DFT results

formula  space group  method  electron effective mass [m_e]
ScZn3InO6  R3m  SCAN+rVV10  0.25
Al2Ga2GeAs2Se  C2  r²SCAN  0.37
ZrRuTe  F-43m  GGA-PBEsol  0.41
Na3Ag2AuCl6  C2/m  HSE  0.56
YCdNS  R-3m  r2SCAN+D3(BJ)  0.24
GaAlNSb  Cc  HSE  0.12
Cd5SSe3Te  R3m  r2SCAN+rVV10  0.09
InAl4Sb2P3  Cm  PBEsol+D3(BJ)  0.34